Computed values

With harmonic transition-state theory on rev-vdW-DF2, we obtain for *MoOBr$_{4}$ → *MoOBr$_{3}$ + *Br over Mo(111) (remark: this method missed its lab check on barriers; no saddle, as the path falls straight to the products; a reactant or product has no intact minimum; further bonds break past the saddle) a log10 of the backward rate constant in s⁻¹ (300 °C, per site at unit coverages) of 10.1.